DFT results

Calculations on a (100)-cut slab of CaPdAuGa2 (approximately 8 Å thick, indexed in the unit cell of the ordered structure) with WC yield an E_vac − E_F of 3.88 eV.

Calculations on the (10-10) surface of Ta2IrAl3 (space group P63/mmc) (8.9 Å film) with GGA-PBEsol yield an E_vac − E_F of 4.05 eV.

Calculations on the (100) orthorhombic NbRh5 surface (space group #65) (slab thickness = 7.7 Å) with HSE yield an E_vac − E_F of 4.78 eV.

Calculations on the (100) tetragonal LaCuCoP2 surface (space group #119) (slab thickness = 7.9 Å) with r²SCAN yield an E_vac − E_F of 3.85 eV.

With PBEsol+D3(BJ), we obtain for a freestanding sheet of rhombohedral Sn2Se3 (space group #166) (thickness of 3 layers) an E_vac − E_F of 4.91 eV.

With N12, we obtain for the (110) tetragonal TaB2 surface (space group #141) (slab thickness = 11.2 Å) an E_vac − E_F of 3.97 eV. Measurements on TaB2 (P6/mmm) find a work function of 4.06 eV (extrapolated to 0 K from linear high-temperature dependence).

With r2SCAN+rVV10, we obtain for the (110) tetragonal Y5NiAu4 surface (space group #123) (slab thickness = 9.9 Å) an E_vac − E_F of 3.40 eV.

With optPBE-vdW, we obtain for the (001) surface of Ni4Al (space group Imma) (5.9 Å film) an E_vac − E_F of 4.58 eV.